DFT results

## TiNbGe4 [F222], Ta(Nb), 25% Ta
GGA-PBEsol results
density of states within about 0.4 eV of the Fermi level: 0.366 states/eV per atom

## GeSi5 [Pm], Ga(Si) (site 1 of 10), 5% Ga
GGA-PBE results
calculated widest gap near the Fermi level: 0.210 eV
calculated gap between filled and empty levels: 0.000 eV

## AlF3 [Pm-3m], neutral F vacancy, 32-atom cell, Al-rich
DFT-LDA results
formation energy: 2.32 eV

## Ga2AlB2P5 [R3m]
PET-OMat-S (machine-learned potential) results
bulk modulus: 99 GPa

## Ta2Ga3 [P4/m], Cd substituting for Ga (next to 4 Ga and 8 Ta), 1 in 18
PET-OMAD-S (machine-learned potential) results
substitution energy: 0.71 eV

## RbSr3AsSe2 [P4/mmm], Te(As), 1 in 4
GGA-PBEsol results
substitution energy: -1.54 eV

## MnCoF4, (100) film, about 10 Å thick ({110} on the underlying tetragonal axes)
r²SCAN results
remark: not the ground state
largest spin moment on one atom: 4.235 μB

## CoNiCu [Imm2], (010) face, 3.6 Å film
GGA-PBEsol results
remark: doubtful: it includes the strain energy of another functional's geometry
surface energy: 2.79 J/m²